Computed values

r²SCAN + SOC predicts that orthorhombic Co1 P1 Ru1 (Pnma, orthorhombic) has an orbital magnetic moment of cobalt with spins along c of 0.024 Bohr magnetons, an orbital magnetic moment of ruthenium with spins along c of 0.033 Bohr magnetons, a μ_orb of Co (spins ∥ a) of 0.024 Bohr magnetons and a μ_orb of Ru (spins ∥ a) of 0.029 Bohr magnetons.
r²SCAN + SOC predicts that tetragonal Cr2 Ge1 Ni9 (P4/mmm, tetragonal) has an orbital magnetic moment of chromium with spins along c of 0.007 Bohr magnetons and a μ_orb of Cr (spins ∥ a) of 0.006 Bohr magnetons.
r²SCAN + SOC predicts that NiPd6Pt2 (C2/m) has a nickel orbital moment m_orb for the [1 0 −0.87] spin direction of 0.047 Bohr magnetons, a platinum orbital moment m_orb for the [1 0 −0.87] spin direction of 0.129 Bohr magnetons and an orbital moment μ_L of Pt for b-axis magnetisation of 0.128 Bohr magnetons.
r²SCAN + SOC gives cubic Co4 Sn4 Sr3 (I-43m, cubic) an orbital moment μ_L of Sn with magnetisation parallel to [111] of -0.002 Bohr magnetons and an orbital moment μ_L of Sn with magnetisation parallel to [1 −1 0] of 0.002 Bohr magnetons.
r²SCAN + SOC gives monoclinic Ir2 Ni3 Rh3 (C2/m, monoclinic) an iridium orbital moment m_orb for the [1 0 0.72] spin direction of -0.010 Bohr magnetons and an orbital moment μ_L of Ir for b-axis magnetisation of 0.012 Bohr magnetons.
r²SCAN + SOC gives monoclinic Ir1 S4 V2 (C2/m, monoclinic) an iridium orbital moment m_orb for the [−0.03 1 0.51] spin direction of -0.022 Bohr magnetons, a vanadium orbital moment m_orb for the [−0.03 1 0.51] spin direction of 0.005 Bohr magnetons, an iridium orbital moment m_orb for the [0.79 −0.27 1] spin direction of -0.016 Bohr magnetons and a vanadium orbital moment m_orb for the [0.79 −0.27 1] spin direction of -0.003 Bohr magnetons.
r²SCAN + SOC predicts that RbCdVCl6 (C2) has a vanadium orbital moment m_orb for the [−0.21 0 1] spin direction of -0.035 Bohr magnetons.
r²SCAN + SOC gives tetragonal Co2 Cu1 Pt9 (P4/mmm, tetragonal) an orbital moment μ_L of Co for b-axis magnetisation of 0.036 Bohr magnetons and an orbital magnetic moment of cobalt with spins along c of 0.048 Bohr magnetons.